Computed values

Within PBEsol on rescaled r2SCAN geometries, a free-standing 2.32 nm thick (0001) film of Ti (P63/mmc) (10 atomic layers) (remark: this method missed its lab check on elements' work functions) is found to have a Φ of 4.52 eV.
Within DFT-HSE06, C on O's site next to Nb on Hf's site in monoclinic HfO2 (P21/c) (charge 0, spin 1/2, on the O site with 4 Hf at a mean 2.20 Å, about C1 symmetry, nucleus: O with 3 Hf at 2.04 to 2.15 Å, 2.9 Å from the atom with the most spin) (remark: this charge is never the stable one) is found to have a ¹⁷O Fermi contact term of -8.26 MHz, a ¹⁷O anisotropic hfi parameter (A∥ − a)/2 of -4.03 MHz, a nuclear quadrupole coupling constant of ¹⁷O of -0.68 MHz, an EFG asymmetry parameter η of 0.47, a local spin population from Voronoi analysis of 0.027 electrons and a s contribution to the site's PAW-sphere spin magnetisation of 0.001 electrons.
Within PBEsol ΔSCF on r2SCAN+rVV10 geometries, a Si atom (in Cl5Si2; bonded to 2 Cl and Si, and to O of the surface) of the adsorbed product of the step O-H* + Si2Cl6 → O-Si(SiCl3)Cl2* + HCl (SiCl3 = trichlorosilyl) on GaAs(110), with one OH on each top Ga and one H on each top As (coverage 0.74 per nm²) (remark: its lab check passed, but had no case like this; the surface is metastable, as it has a lower form; the product may have lower forms) is found to have an EB(Si 2p3/2) (adsorbate-free surface E_vac = 0, calibrated to one experimental line) of 107.12 eV.
polar orthorhombic (Pca21) HfO2 with Y on 12.5% of the cation sites, Ti on 6.25% of the cation sites and compensating vacancies on 3.12% of the O sites (stress-free, one quasi-random Hf26Y4Ti2O62 cell, uniform polarization reversal with oxygen crossing the cation planes, through Pbcm) was studied in r2SCAN+rVV10 (remark: this method missed its lab check; the polar phase is strongly distorted; real films switch at far lower fields), where its Ec,int from the path's maximum slope, forward direction equals 16.7 MV/cm and its intrinsic Ec from the steepest slope of the path (backward) equals 26.7 MV/cm.